{"formula": "bayerite H₃AlO₃", "sg": "No. 14", "case": "(100) biaxial strain, ε = -3%", "xc": "MACE-MPA-0+D3(BJ) (machine-learned potential)", "elastic strain energy [meV/atom]": 10.36, "⟨σ∥⟩ (tension positive) [GPa]": -7.847}
{"formula": "thortveitite-type Mg₂As₂O₇", "sg": "No. 12", "case": "uniaxially strained by +0.8% along [100]", "xc": "CHGNet 0.3.0 (machine-learned potential)", "elastic strain energy [meV/atom]": 0.129, "uniaxial stress σ (positive in tension) [GPa]": 0.477}
{"formula": "hafnium platinum sulfide (HfPtS₄)", "sg": "No. 10", "case": "uniaxially strained by +1.6% along [001]", "xc": "MACE-MPA-0+D3(BJ) (machine-learned potential)", "elastic strain energy [meV/atom]": 1.274, "uniaxial stress σ (positive in tension) [GPa]": 1.260}
{"formula": "hafnium zirconium oxide (HfZr₃O₈)", "sg": "No. 121", "case": "biaxially strained by -3.6% in the (001) plane, cell otherwise fixed", "xc": "PBE", "elastic strain energy [meV/atom]": 56.05, "⟨σ∥⟩ (tension positive) [GPa]": -23.50}
{"formula": "GaAl3N4", "sg": "P-4m2", "case": "-3.6% biaxial strain in the (110) plane", "xc": "BLYP", "elastic strain energy [meV/atom]": 26.94, "⟨σ∥⟩ (tension positive) [GPa]": -11.22}
{"formula": "Ti6NbN7", "sg": "R-3m", "case": "-2.25% uniaxial strain along [0001], other dimensions held", "xc": "PET-MAD-S 1.6 (machine-learned potential)", "elastic strain energy [meV/atom]": 6.265, "uniaxial stress σ (positive in tension) [GPa]": -9.388}
{"formula": "Sn₃Se₂Te", "sg": "No. 164", "case": "(0001) biaxial strain, ε = +0.75%", "xc": "PBEsol", "elastic strain energy [meV/atom]": 0.586, "⟨σ∥⟩ (tension positive) [GPa]": 0.534}
{"formula": "ZnMgGe₂O₆", "sg": "No. 146", "case": "uniaxially strained by -0.8% along [112̄0]", "xc": "PBEsol", "elastic strain energy [meV/atom]": 0.533, "uniaxial stress σ (positive in tension) [GPa]": -2.150}